Calculated properties

Task: estimate the r²SCAN result for a neutral indium vacancy defect (site 5 of 7) in AlIn7P4As4 (space group Pm, #6) (32-atom cell) (remark: doubtful: a missing or small moment may come from starting with too little spin, or none).
Answer: calculated occupied-unoccupied gap 0.000 eV